| formula | symmetry | theory | elastic stiffness C11 [GPa] | elastic stiffness C12 [GPa] | elastic stiffness C13 [GPa] | elastic stiffness C33 [GPa] | elastic stiffness C44 [GPa] | elastic stiffness C66 [GPa] |
|---|---|---|---|---|---|---|---|---|
| HgBeS2 | I-42d | r2SCAN meta-GGA | 114 | 63.7 | 60.3 | 95.1 | 44.5 | 50.1 |